At the DFT-r2SCAN level, a neutral Va_O center (site 3 of 5) in orthorhombic Bi3 Nb1 O7 [C222_1] (44-atom cell, from the pure elements) shows a defect formation energy of 3.40 eV.
At the HISS level, the (110) surface of Sc2ZrPd [P4/mmm] (11.6 Å film) shows a near-Fermi-level density of states (DOS, window half-width ≈ 0.2 eV) of 0.848 states/eV per atom.
According to PET-MAD-S 1.6 (machine-learned potential), cubic Mo1 O6 Ra2 Y1 [Fm-3m] has a B0 of 119 GPa.
At the DFT-PBEsol level, the (0 0 1) orthorhombic Br2 Yb1 surface [Pnnm] (10.6 Å film) (remark: 4f levels left out) shows a conduction band minimum below the vacuum level of 2.23 eV.
At the DFT-r2SCAN level, the (1 1 0) tetragonal ordered Ta0.25Nb0.75Ru surface [P4/mmm] (8.6 Å film) shows a mean distance to the closest neighbouring atom of 2.636 Å, a separation of the film's two opposite outermost atomic planes of 6.804 Å and a separation of the closest pair of atoms of 2.554 Å.
According to MACE-MPA-0 (machine-learned potential), Mg substituting for Ag in Au5Ag [P4/mmm] (1 in 4) has a ΔE_sub of -1.21 eV.
According to DFT-PBEsol, rhombohedral B2 Ca1 Ga2 O7 [R-3c] has a CBM effective mass of 0.57 mₑ.
According to SevenNet-l3i5 (machine-learned potential), rhombohedral Co5 Cu2 [R-3m] has a shear modulus (VRH average) of 72.19 GPa, an isotropic Young's modulus in the Voigt–Reuss–Hill (VRH) scheme of 193.8 GPa, a stiffness matrix element C11 of 322.7 GPa, a stiffness matrix element C12 of 156.6 GPa, a stiffness matrix element C13 of 122.2 GPa and a stiffness matrix element C33 of 398.0 GPa.